ferroelectric orthorhombic hafnium(IV) oxide, vacant Hf site (Va_Hf), charge -3, spin 1/2, about C1 symmetry, nucleus: Hf with 7 O at 2.03 to 2.26 Å, 3.2 Å from the atom with the most spin
functional: DFT-HSE06
remark: this charge is never the stable one; the electron may be partly the host's own; the isotropic part lacks core polarization
smallest-magnitude principal value of the ¹⁷⁷Hf hyperfine tensor: -2.81 MHz
¹⁷⁷Hf A-tensor eigenvalue of intermediate magnitude: -2.89 MHz
largest-magnitude principal value of the ¹⁷⁷Hf hyperfine tensor: -3.23 MHz